Simulation summary

Calculations on SrScPt₂Zn in I4̄m2 with DFT-r2SCAN yield a mean Bader basin volume (Sr) of 18.4 Å³, a mean Bader basin volume (Sc) of 11.5 Å³, a mean Bader basin volume (Pt) of 29.7 Å³ and a mean Bader basin volume (Zn) of 16.6 Å³.
With r2SCAN+rVV10, we obtain for CaPTe₃ in P2₁/c an energy above hull of 67 meV/atom, a cohesive energy of 3.36 eV/atom, a density of 4.91 g/cm³ and a formation energy with spin-orbit coupling of -0.700 eV/atom.